Computed values

crystal; space group; case; theory; remark; result
bare TiN(100); -; Mo atom (bonded to 5 Cl, and to N of the surface) of intact adsorbed MoCl5, coverage 0.86 per nm²; r2SCAN ΔSCF on r2SCAN+rVV10 geometries; "not checked against measurements; may be in another magnetic state; less sure for a transition metal in a compound"; "vacuum-referenced Mo 3d5/2 binding-energy shift from Mo bonded to 6 C in gas-phase molybdenum hexacarbonyl (using the adsorbate-free surface's work function) -3.92 eV; initial-state part of the Mo 3d5/2 shift (relative to Mo bonded to 6 C in gaseous hexacarbonylmolybdenum, after adding the adsorbate-free surface's work function) -0.48 eV; final-state (screening) part of the Mo 3d5/2 shift (relative to Mo bonded to 6 C in gaseous hexacarbonylmolybdenum, after adding the adsorbate-free surface's work function) -3.44 eV"
bare Mo(110); -; intact adsorbed HfCp(NMe2)3, coverage 0.89 per nm²; r2SCAN on r2SCAN+rVV10 geometries; -; Φ_(surface+adsorbate) 3.00 eV
hexagonal Y5Si3H; P6_3/mcm; r2SCAN structure; LAK + Boltzmann transport with a constant relaxation time; "the same calculation in r2SCAN missed its lab check on Hall coefficients for a constant mean free path; a lower, magnetic state may exist; the mean Hall coefficient's sign depends on the scattering that is assumed; so anisotropic that a polycrystal's value can lie far from the mean"; "weak-field ordinary Hall coefficient at 295 K with the magnetic field along the a axis -13.3 ×10⁻¹⁰ m³/C; ordinary weak-field Hall coefficient at 295 K with the field along the c axis (negative for electron-like carriers) 24.9 ×10⁻¹⁰ m³/C; direction-averaged ordinary low-field Hall coefficient RH at 295 K (negative for electrons) -0.604 ×10⁻¹⁰ m³/C"
pair of neutral Li and Ar atoms in vacuum; -; lowest electronic state found; scalar-relativistic r2SCAN; -; "highest occupied orbital eigenvalue εH at 2 Å -2.71 eV; highest occupied orbital eigenvalue εH at 2.2 Å -2.76 eV; highest occupied orbital eigenvalue εH at 2.4 Å -2.83 eV; highest occupied orbital eigenvalue εH at 2.6 Å -2.91 eV; highest occupied orbital eigenvalue εH at 2.8 Å -2.98 eV; highest occupied orbital eigenvalue εH at 3 Å -3.05 eV"
Ti impurity at the fcc-Cu Σ13(320)[001] STGB; -; one solute atom per 0.69 nm²; RPBE; the same calculation in r2SCAN missed its lab check; E_seg at the most favorable segregation site, relative to a substitutional site in bulk Cu (negative if bound) -0.45 eV
rutile cell of 8 TiO2 formula units in which 1 Al and 1 V occupy Ti sites; -; lowest arrangement found, stress-free, space group P1, the ideal rutile cell's axes a ≤ b, single domain at 0 K and fixed strain; r2SCAN+rVV10 with PBEsol's Born charges and ε∞; "this method missed its lab check; the cell is polar, so this may be a frozen ferroelectric's response; undoped rutile TiO2 comes out much too soft"; "lowest principal value of the static dielectric constant κ 51.4; middle principal value of the diagonalised static permittivity tensor 53.7; largest principal static dielectric constant 66.2"
clean Ru(0001) surface; -; band of the symmetric N-H stretch of NH2 bonded to N and Ru (one mode per cell) at the reacting site after the step N2H4 → NHNH2* + H* (N2H4 dissociates at a bond to H), 1.0 nm² cell; rev-vdW-DF2; "not checked against measurements; the product may have lower forms"; integrated IR absorption intensity per cell, polarised along the surface normal 1.0 km/mol
the transition state of the gas-phase protolysis MoOCl4 + H2O2 → MoO(OOH)Cl3 + HCl; -; singlet path; ωB97X-D3(BJ); -; "magnitude of the imaginary wavenumber 824 cm⁻¹; q_Hirshfeld (first reactant fragment) 0.03 e"
bare α-Al2O3(0001) slab; -; ordered monolayer of the sulfonic acid C4H10O3S (R-SO3H → RSO3* + H*, R = butyl, H* on a surface anion), 5.11 molecules per nm², 1 per cell; optB88-vdW on rev-vdW-DF2 geometries; not checked against measurements; monolayer formation energy per molecule from the uncoated substrate and the vapor (negative values favorable) -2.97 eV
gaseous [ZnHEt]2; -; -; PBE0-D3(BJ); -; "shortest center-to-ligand Zn-H distance 1.731 Å; maximum Zn-H distance between the central atom and its ligands 1.761 Å; Zn-L bond length (L bound through C) 1.944 Å; IAO net atomic charge on the central zinc atom 1.19 e; q(Zn) of the central atom from Bader analysis 0.80 e; M···M distance (M = central atom) 2.441 Å"
clean (-111) facet of m-HfO2; -; etch step CCl4(g) → CCl3 (near the surface, with no covalent bond to it) + Cl (on 1 Hf), where the CCl3 is held as a cation (CCl4 breaking its C-Cl bond), 1.31 nm² cell; RPBE//r2SCAN+rVV10; "not checked against measurements; the saddle may be that of another motion"; "E(TS) − E(adsorbed state) 0.91 eV; ΔETS (relative to the separated reactants) 1.29 eV; reverse activation energy -0.11 eV; highest overall barrier between any state and a later state on the energy profile 1.40 eV"
shorted SrRuO3(001)/PbTiO3(001)/SrRuO3(001) MFM stack (tetragonal P4mm ferroelectric, SrO electrode termination); -; 17 cation planes thick, ending in TiO2, at -2% biaxial strain, cubic perovskite SrRuO3 strained to fit the film, abrupt single-domain model, planes counted from the interface that the polarization points away from; r2SCAN+rVV10; not checked against measurements; "PDOS of cation plane 1 at the Fermi level 0.0036 per eV per cation; PDOS of cation plane 2 at the Fermi level 0.00035 per eV per cation; PDOS of cation plane 3 at the Fermi level 5.1e-05 per eV per cation; PDOS of cation plane 4 at the Fermi level 1e-05 per eV per cation; PDOS of cation plane 5 at the Fermi level 2e-06 per eV per cation; PDOS of cation plane 6 at the Fermi level 3.1e-07 per eV per cation"
diamond cubic silicon; Fd-3m; substitutional Sc atom, charge 0, spin 1/2, about Cs symmetry, nucleus: Sc with 4 Si at 2.61 to 2.67 Å, part of the defect, 2.67 Å from the atom with the most spin; r2SCAN on HSE06 geometries; "transition-metal guests' couplings missed their lab check; sensitive to the k-mesh; rough, as it's sensitive to the k-mesh"; "a_iso(⁴⁵Sc) 69.2 MHz; ⁴⁵Sc dipolar hyperfine coupling constant T (A∥ = a_iso + 2T) 20.9 MHz"
amorphous form of InGaZnO4; -; "O atom (bonded to 3 Ga; 2.65 Å from the defect) at interstitial H (charge -1; as H on metal; nearest metals In at 1.9 Å, In at 2.2 Å, Ga at 2.6 Å, Ga at 2.6 Å and Zn at 2.8 Å)"; HSE06 on r2SCAN geometries; "such values missed their lab check; a learned potential made the glass; usually not the lowest form at this charge"; ¹⁷O quadrupole coupling C_Q (eQV_zz/h) 6.13 MHz
hexagonal tantalum nitride (TaN); P-6m2; interstitial F atom, most stable site, F next to 3 Ta and 6 N, F taken from F2 gas; PBEsol on rescaled r2SCAN geometries; not checked against measurements; "solution energy without ZPE correction 1.27 eV; dissolution energy with r2SCAN zero-point correction 1.36 eV"
layered hexagonal (held flat) GaN with Y on 8.33% of the cation sites; -; clamped to the wurtzite phase's (0001) plane at +1% biaxial strain, one quasi-random Ga44Y4N48 cell; r2SCAN+rVV10; -; "volume per cation site 23.00 Å³; ratio of the c to the a lattice parameter 1.528; average in-plane normal stress, (σ1 + σ2)/2, tension positive -12.2 GPa"